{"formula": "tetragonal Co2 Cu1 Ru1", "sg": "I-4m2, No. 119", "xc": "r2SCAN meta-GGA", "heat of formation [eV atom⁻¹]": 0.15}
{"formula": "Cu4Au4In", "sg": "Cm", "xc": "BLYP", "remark": "doubtful: it includes the strain energy of another functional's geometry", "heat of formation [eV atom⁻¹]": 0.08}
{"formula": "tetragonal Cu2 Li1 S4 Ta1", "sg": "P-42m, No. 111", "xc": "HSE06 hybrid DFT", "heat of formation [eV atom⁻¹]": -0.93}
{"formula": "CdSn2O2Br2", "sg": "C2/m", "xc": "rVV10", "heat of formation [eV atom⁻¹]": -1.30}
{"formula": "rhombohedral Au1 Ba1 In1 Zn1", "sg": "R3m, No. 160", "xc": "DFT-LDA", "remark": "doubtful: it includes the strain energy of another functional's geometry", "heat of formation [eV atom⁻¹]": -0.39}
{"formula": "tetragonal Hf1 Sc1 Sn1", "sg": "P4/nmm, No. 129", "xc": "OFR2", "remark": "doubtful: it includes the strain energy of another functional's geometry", "heat of formation [eV atom⁻¹]": -0.54}
{"formula": "rhombohedral Cl6 In1 Li2 Rb1", "sg": "R-3, No. 148", "xc": "mBEEF", "remark": "doubtful: it includes the strain energy of another functional's geometry", "heat of formation [eV atom⁻¹]": -1.83}
{"formula": "Nb12Bi3Sb", "sg": "Fm-3", "xc": "MS2", "remark": "doubtful: it includes the strain energy of another functional's geometry", "heat of formation [eV atom⁻¹]": -0.17}
{"formula": "SrIrCoO6", "sg": "P312", "xc": "HSE06 hybrid DFT", "remark": "doubtful: it includes the strain energy of another functional's geometry", "heat of formation [eV atom⁻¹]": -1.21}
{"formula": "Sr2In3GaS8", "sg": "P222", "xc": "DFT-LDA", "remark": "doubtful: it includes the strain energy of another functional's geometry", "heat of formation [eV atom⁻¹]": -1.13}
{"formula": "cubic Ba2 Ni1 O6 Sb1", "sg": "Fm-3m, No. 225", "xc": "DFT (PBEsol)", "heat of formation [eV atom⁻¹]": -1.98}
{"formula": "monoclinic Co1 Ni1 Ru1", "sg": "C2/m, No. 12", "xc": "DFT-LDA", "remark": "doubtful: it includes the strain energy of another functional's geometry", "heat of formation [eV atom⁻¹]": 0.18}